Computed values

r2SCAN with HSE06 band edges predicts that substitutional Li on the Ca site in ZnCa2N2 (I4/mmm) has a transition level above valence band (0/-1) of 0.07 eV and a transition level below conduction band (0/-1) of 1.57 eV. DD-RSH-CAM predicts that a F interstitial in anatase (titania) has a transition level above valence band (+2/+1) of 1.56 eV, a transition level below conduction band (+2/+1) of 3.09 eV, a transition level above valence band (+1/-1) of 3.04 eV and a transition level below conduction band (+1/-1) of 1.61 eV. r2SCAN with HSE06 band edges predicts that the P vacancy in Cd3Ag2P10 (R3m) (9b site (0.18, 0.82, 0.24)) has a transition level above valence band (+1/0) of 0.89 eV, a transition level below conduction band (+1/0) of 0.64 eV, a transition level above valence band (0/-1) of 1.14 eV and a transition level below conduction band (0/-1) of 0.38 eV. r²SCAN predicts that the Hf vacancy paired with the O vacancy in monoclinic hafnia (remark: v_Hf–v_O(-4) may not be converged; v_Hf–v_O(-5) may not be converged; at or just beyond a band edge in HSE06) has a transition level above valence band (-4/-5) of 5.02 eV. HSE predicts that N on O's site in Bi2Si3O9 (P63/m) (site 12i at 0.08 0.66 0.61) has a transition level above valence band (+1/0) of 0.67 eV, a transition level below conduction band (+1/0) of 4.41 eV, a transition level above valence band (0/-1) of 1.86 eV and a transition level below conduction band (0/-1) of 3.23 eV. r2SCAN with HSE06 band edges gives the Au vacancy in Au3SbS3 (R3c) a transition level above valence band (0/-1) of 0.42 eV and a transition level below conduction band (0/-1) of 1.59 eV. HSE gives substitutional vanadium on the Mo site in MoRb2O2F4 (Ama2) a transition level above valence band (+1/0) of 1.95 eV, a transition level below conduction band (+1/0) of 3.16 eV, a transition level above valence band (0/-1) of 2.35 eV and a transition level below conduction band (0/-1) of 2.77 eV. DD-RSH-CAM gives Ag on Ba's site in BaAg2O2 (I41/amd) a transition level above valence band (-1/-2) of 3.33 eV, a transition level below conduction band (-1/-2) of 0.43 eV, a transition level above valence band (-2/-3) of 3.40 eV and a transition level below conduction band (-2/-3) of 0.36 eV. DD-RSH-CAM gives substitutional Ti on the C site in Si2CN4 (Aea2) a transition level above valence band (+2/+1) of 0.83 eV, a transition level below conduction band (+2/+1) of 6.63 eV, a transition level above valence band (+1/0) of 2.58 eV, a transition level below conduction band (+1/0) of 4.88 eV, a transition level above valence band (0/-2) of 5.21 eV and a transition level below conduction band (0/-2) of 2.25 eV. r2SCAN with HSE06 band edges predicts that Mg on La's site in La6MoO12 (R-3) has a transition level above valence band (+2/+1) of 0.69 eV, a transition level below conduction band (+2/+1) of 3.03 eV, a transition level above valence band (+1/-1) of 1.29 eV and a transition level below conduction band (+1/-1) of 2.43 eV. DD-RSH-CAM gives substitutional O on the As site in Ca4As3 (Pbam) (Wyckoff site 4g, x = 0.14, y = 0.86, z = 0) (remark: further charges may be stable) a transition level above valence band (+1/0) of 1.15 eV and a transition level below conduction band (+1/0) of 0.09 eV. r2SCAN+rVV10 with HSE06 band edges gives Se on Sb's site in orthorhombic BiSbSe3 (Pnma) a transition level above valence band (+1/0) of 0.73 eV, a transition level below conduction band (+1/0) of 0.60 eV, a transition level above valence band (0/-1) of 0.81 eV and a transition level below conduction band (0/-1) of 0.53 eV.